Simulation summary

r2SCAN gives MoNi6Ta [Pmm2, no. 25] a resistivity times mean free path along worst axis of 32.2 ×10⁻¹⁶ Ω m².
r2SCAN predicts that AuRu3Y4 [P4/mmm, no. 123] has a resistivity times mean free path along worst axis of 15.5 ×10⁻¹⁶ Ω m².